Calculated properties

compound  symmetry  system  functional  result
V6TeSe  R-3  -  PBEsol  average volume per atom 13.5 Å3/atom
TiRu3Al5  Imm2  at 7.5 GPa  PBEsol  computed E_gap 0.00 eV